| Formula | Case | Functional | Remark | ¹⁷O A_iso [MHz] | Oxygen-17 anisotropic hyperfine constant b, defined by A∥ = a + 2b [MHz] |
|---|---|---|---|---|---|
| low quartz (SiO2) | Au dopant on a Si site (Au_Si), charge 0, spin 1/2, about C1 symmetry, nucleus: O with 2 Si at 1.61 to 1.62 Å, 6.05 Å from the atom with the most spin | r²SCAN on HSE06 geometries | in a test radical the isotropic part was over 25% off the all-electron value | -2.31 | -5.88 |